Simulation summary

Compound	Symmetry	Case	Method	Remark	Result
PaNa<sub>8</sub>O<sub>6</sub>	R-3	-	r2SCAN+rVV10	-	layer thickness between outermost nuclei 4.73 Å; layer strain when freed 0.2 %; layer spacing in the crystal 8.96 Å; shortest contact between layers 4.64 Å
MgY<sub>2</sub>Ge<sub>2</sub>	P4/mbm	(110) facet, terminated by half a layer of Mg, with Y beneath	r2SCAN	-	outer atoms move out from slab middle (Mg) -0.10 Å
RuNiHf<sub>2</sub>Sb<sub>2</sub>	I-42d	(001) facet, Hf<sub>2</sub>Sb<sub>2</sub>-terminated, with NiRu beneath, from the bulk band edges	r2SCAN	-	electron affinity 3.24 eV
WBaTeO<sub>5</sub>F<sub>2</sub>	P2<sub>1</sub>/c	O<sub>F</sub> defect, site 4e at 0.42 0.03 0.6, in the growth that favours it most	r2SCAN with HSE06 band edges	-	formation energy with Fermi level in mid gap 0.65 eV
BaTeS<sub>3</sub>	Pnma	N<sub>S</sub> defect, site 8d at 0.12 0.51 0.84	r2SCAN+rVV10 with HSE06 band edges	-	unpaired electrons (charge +3) 0.00; unpaired electrons (charge +2) 1; unpaired electrons (charge 0) 1; unpaired electrons (charge -1) 0.00
TaYN<sub>2</sub>	Pnma	(001) facet, terminated by half a layer of N, with Ta, Y, N, N, Y, Ta, 2 N and Ta beneath	r2SCAN	-	tensile surface stress averaged over directions -2.3 N/m
Au<sub>2</sub>MgHF<sub>11</sub>	P2<sub>1</sub>/c	-	r2SCAN+rVV10	-	energy above hull 5 meV/atom; cohesive energy 3.17 eV/atom; density 5.08 g/cm³; formation energy with spin-orbit coupling -1.759 eV/atom
3C-SiC	F-43m	B on C's site next to a vacancy of Si	HSE06	B_C–v_Si(-1) can rearrange into a lower defect; v_Si can rearrange into a lower defect	binding energy (positive if they attract) (Fermi level at the conduction band's bottom) 0.59 eV
β-Ga<sub>2</sub>O<sub>3</sub>	-	Ge<sub>Ga</sub>-Si<sub>Ga</sub>	PBE0	at or just beyond a band edge in HSE06	transition level above valence band (+2/0) 4.61 eV; transition level below conduction band (+2/0) 0.29 eV
MoScBiO<sub>6</sub>	P-31c	(10-12) facet, terminated by 2 O, with O beneath, from the bulk band edges	HSE06	-	electron affinity 5.07 eV
BaTa<sub>2</sub>O<sub>11</sub>P<sub>2</sub>	R-3m	(0001) facet, terminated by half a layer of Ba, with O beneath	r2SCAN	-	tensile surface stress averaged over directions -0.2 N/m
Sr2GdSbO6	P21/c	(001) surface, ending in 2 O over GdSb, from the bulk band edges	r2SCAN	-	ionization energy 5.68 eV